First-principles data

formula  space group  method  result
hexagonal intermetallic ZrPdGa  P-6m2  DFT-r2SCAN  unscreened Drude plasma energy 4.54 eV; lowest of the three principal unscreened plasma energies 3.17 eV; energy of the lowest plasmon mode 12.99 eV; total solar absorptance of an opaque surface 43 %; visible transmittance T_vis at a film thickness of 10 nm 27 %; hyperbolic bandwidth 0.00 eV
tetragonal iron silicide Fe4Si  I4/m  DFT-r2SCAN  unscreened Drude plasma energy 5.95 eV; energy of the lowest plasmon mode 19.26 eV; quasi-static Q_LSPR (−ε_1/ε_2) at 633 nm 0.19; total solar absorptance of an opaque surface 36 %; visible transmittance T_vis at a film thickness of 10 nm 26 %; hyperbolic bandwidth 0.00 eV
orthorhombic strontium bismuth oxide Sr3Bi2O  Cmcm  r²SCAN+rVV10  unscreened Drude plasma energy 4.34 eV; lowest of the three principal unscreened plasma energies 0.11 eV; energy of the lowest plasmon mode 2.54 eV; spectral width of the transmission window above the plasmon 0.24 eV; total solar absorptance of an opaque surface 50 %; visible transmittance T_vis at a film thickness of 10 nm 77 %
Hf2TiIrAu2Al3  Amm2  DFT-r2SCAN  unscreened Drude plasma energy 2.74 eV; lowest of the three principal unscreened plasma energies 2.10 eV; energy of the lowest plasmon mode 16.10 eV; total solar absorptance of an opaque surface 46 %; visible transmittance T_vis at a film thickness of 10 nm 25 %; hyperbolic bandwidth 0.00 eV
cubic ordered Hf0.5Zr0.5Ni2  F-43m  DFT-r2SCAN  unscreened Drude plasma energy 3.22 eV; energy of the lowest plasmon mode 11.37 eV; quasi-static Q_LSPR (−ε_1/ε_2) at 633 nm 0.49; total solar absorptance of an opaque surface 35 %; visible transmittance T_vis at a film thickness of 10 nm 20 %; average imaginary part of the interband relative permittivity (800–2500 nm) 54
hexagonal intermetallic Y5Sc  P-62m  DFT-r2SCAN  unscreened Drude plasma energy 2.57 eV; lowest of the three principal unscreened plasma energies 2.08 eV; energy of the lowest plasmon mode 11.90 eV; total solar absorptance of an opaque surface 45 %; visible transmittance T_vis at a film thickness of 10 nm 25 %; hyperbolic bandwidth 0.00 eV
trigonal intermetallic MnCoZn  P3m1  DFT-r2SCAN  unscreened Drude plasma energy 6.01 eV; lowest of the three principal unscreened plasma energies 5.10 eV; energy of the lowest plasmon mode 14.80 eV; quasi-static Q_LSPR (−ε_1/ε_2) at 633 nm 0.10; total solar absorptance of an opaque surface 39 %; visible transmittance T_vis at a film thickness of 10 nm 28 %
Au5Sb4  I4/m  r²SCAN+rVV10  unscreened Drude plasma energy 5.50 eV; lowest of the three principal unscreened plasma energies 4.03 eV; energy of the lowest plasmon mode 10.69 eV; quasi-static Q_LSPR (−ε_1/ε_2) at 633 nm 0.69; total solar absorptance of an opaque surface 28 %; visible transmittance T_vis at a film thickness of 10 nm 21 %
ScHfN2  P63/mmc  DFT-r2SCAN  unscreened Drude plasma energy 4.97 eV; lowest of the three principal unscreened plasma energies 4.20 eV; energy of the lowest plasmon mode 2.33 eV; interband absorption onset energy 1.32 eV; spectral width of the transmission window above the plasmon 0.00 eV; quasi-static Q_LSPR (−ε_1/ε_2) at 633 nm 0.25
orthorhombic intermetallic ScZn2In  Ama2  DFT-r2SCAN  unscreened Drude plasma energy 4.72 eV; lowest of the three principal unscreened plasma energies 3.97 eV; energy of the lowest plasmon mode 12.86 eV; quasi-static Q_LSPR (−ε_1/ε_2) at 633 nm 0.13; total solar absorptance of an opaque surface 39 %; visible transmittance T_vis at a film thickness of 10 nm 22 %
orthorhombic intermetallic SrIn6Sn  Cmmm  DFT-r2SCAN  unscreened Drude plasma energy 6.22 eV; lowest of the three principal unscreened plasma energies 5.95 eV; energy of the lowest plasmon mode 11.16 eV; quasi-static Q_LSPR (−ε_1/ε_2) at 633 nm 1.6; total solar absorptance of an opaque surface 16 %; visible transmittance T_vis at a film thickness of 10 nm 18 %
tetragonal intermetallic Ti3IrGa2  P4/mmm  DFT-r2SCAN  unscreened Drude plasma energy 4.07 eV; lowest of the three principal unscreened plasma energies 3.50 eV; energy of the lowest plasmon mode 15.16 eV; quasi-static Q_LSPR (−ε_1/ε_2) at 633 nm 0.06; total solar absorptance of an opaque surface 41 %; visible transmittance T_vis at a film thickness of 10 nm 22 %
orthorhombic Sc2ZrNi4Ge2Si2  Immm  DFT-r2SCAN  unscreened Drude plasma energy 2.81 eV; lowest of the three principal unscreened plasma energies 2.34 eV; energy of the lowest plasmon mode 17.98 eV; total solar absorptance of an opaque surface 49 %; visible transmittance T_vis at a film thickness of 10 nm 23 %; hyperbolic bandwidth 0.00 eV
tetragonal intermetallic PdPtAuZn  P4mm  DFT-r2SCAN  unscreened Drude plasma energy 6.87 eV; lowest of the three principal unscreened plasma energies 6.76 eV; quasi-static Q_LSPR (−ε_1/ε_2) at 633 nm 0.34; total solar absorptance of an opaque surface 34 %; visible transmittance T_vis at a film thickness of 10 nm 27 %; hyperbolic bandwidth 0.00 eV
Ni2PdZn3  P4/mmm  DFT-r2SCAN  unscreened Drude plasma energy 6.39 eV; lowest of the three principal unscreened plasma energies 5.76 eV; energy of the lowest plasmon mode 12.41 eV; quasi-static Q_LSPR (−ε_1/ε_2) at 633 nm 0.52; total solar absorptance of an opaque surface 36 %; visible transmittance T_vis at a film thickness of 10 nm 34 %
Ba2MnScO6  Fm-3m  r²SCAN+U  unscreened Drude plasma energy 2.01 eV; energy of the lowest plasmon mode 1.05 eV; spectral width of the transmission window above the plasmon 1.80 eV; total solar absorptance of an opaque surface 80 %; visible transmittance T_vis at a film thickness of 10 nm 91 %; average imaginary part of the interband relative permittivity (800–2500 nm) 0.80
LaCo2Ge  P63/mmc  DFT-r2SCAN  unscreened Drude plasma energy 4.06 eV; lowest of the three principal unscreened plasma energies 3.80 eV; energy of the lowest plasmon mode 13.30 eV; quasi-static Q_LSPR (−ε_1/ε_2) at 633 nm 0.24; total solar absorptance of an opaque surface 44 %; visible transmittance T_vis at a film thickness of 10 nm 32 %
Sr2Ni4GeP3  P4mm  DFT-r2SCAN  unscreened Drude plasma energy 4.49 eV; lowest of the three principal unscreened plasma energies 3.18 eV; energy of the lowest plasmon mode 15.91 eV; quasi-static Q_LSPR (−ε_1/ε_2) at 633 nm 0.50; total solar absorptance of an opaque surface 43 %; visible transmittance T_vis at a film thickness of 10 nm 48 %
rhombohedral intermetallic YRuPd2Ga4  R-3m  DFT-r2SCAN  unscreened Drude plasma energy 4.22 eV; lowest of the three principal unscreened plasma energies 2.37 eV; energy of the lowest plasmon mode 14.92 eV; total solar absorptance of an opaque surface 46 %; visible transmittance T_vis at a film thickness of 10 nm 28 %; hyperbolic bandwidth 0.00 eV
trigonal intermetallic Mg3IrCu2  P-3m1  DFT-r2SCAN  unscreened Drude plasma energy 5.52 eV; lowest of the three principal unscreened plasma energies 5.09 eV; energy of the lowest plasmon mode 14.53 eV; quasi-static Q_LSPR (−ε_1/ε_2) at 633 nm 0.95; total solar absorptance of an opaque surface 25 %; visible transmittance T_vis at a film thickness of 10 nm 28 %
orthorhombic rhodium antimonide Rh2Sb  Pnma  DFT-r2SCAN  unscreened Drude plasma energy 2.46 eV; lowest of the three principal unscreened plasma energies 2.11 eV; total solar absorptance of an opaque surface 43 %; visible transmittance T_vis at a film thickness of 10 nm 22 %; average imaginary part of the interband relative permittivity (800–2500 nm) 39
orthorhombic intermetallic Nb2Ru3Pt3  Pmmm  DFT-r2SCAN  unscreened Drude plasma energy 5.03 eV; lowest of the three principal unscreened plasma energies 4.14 eV; energy of the lowest plasmon mode 13.03 eV; total solar absorptance of an opaque surface 36 %; visible transmittance T_vis at a film thickness of 10 nm 8 %; hyperbolic bandwidth 0.00 eV
orthorhombic intermetallic Ca2Pd3Al9  Cmcm  DFT-r2SCAN  unscreened Drude plasma energy 3.21 eV; lowest of the three principal unscreened plasma energies 2.31 eV; energy of the lowest plasmon mode 15.66 eV; total solar absorptance of an opaque surface 44 %; visible transmittance T_vis at a film thickness of 10 nm 14 %; hyperbolic bandwidth 0.00 eV
orthorhombic platinum hafnium silicide Pt2HfSi  Cmcm  DFT-r2SCAN  unscreened Drude plasma energy 3.68 eV; lowest of the three principal unscreened plasma energies 2.60 eV; energy of the lowest plasmon mode 20.10 eV; total solar absorptance of an opaque surface 52 %; visible transmittance T_vis at a film thickness of 10 nm 19 %; hyperbolic bandwidth 0.00 eV